First-principles data

We ran hybrid DFT (HSE06) on an N vacancy plus H close to the interface between SiO2 and a polar face of GaN (depth 3.9 Å in the GaN, Ga-polar (0001) face against SiO2, interface 1) (remark: one site in one model; a metastable level; the passivant doesn't stay bonded at the defect; this method missed its lab check) and found that its energy of the +2/+1 transition level relative to the valence-band edge of GaN is 2.36 eV.

When a N3≡Ga• dangling bond near the Si3N4/GaN(1-100) interface (in the GaN, 0.6 Å away from interface 1) is calculated with hybrid DFT (HSE06) (remark: one site in one model; this method failed its lab check on Si and SiC), the energy of the +1/0 transition level relative to the valence-band edge of GaN is 3.06 eV, the trap level (+1/0) below EC of GaN is 0.15 eV, the thermodynamic transition level ε(+1/0) relative to the valence band maximum of amorphous Si3N4 is 2.38 eV and the conduction band minimum of amorphous Si3N4 minus the (+1/0) charge transition level is 2.07 eV.

When H_i near the interface of Al0.5Ga0.5N grown pseudomorphically on GaN(0001) (in GaN, 5.1 Å from interface 2 on its N face (000-1) facing Al0.5Ga0.5N, relaxed with 1 N bond(s) at charge +1 and 3 Ga bond(s) at charge -1) is calculated with TASK (remark: one site in one model; one charge is only metastable; its depth differs with its charge; the same calculation in HSE06 missed its lab check), the energy of the +1/0 transition level relative to the valence-band edge of GaN is 3.47 eV.